We ran r2SCAN+rVV10 on PbZnSn2Cl8 (P-1, #2) and found that its E_hull is 67 meV atom⁻¹, its energy of cohesion is 3.12 eV atom⁻¹, its ρ_calc is 4.29 g/cm3 and its heat of formation with spin-orbit effects included is -1.232 eV atom⁻¹.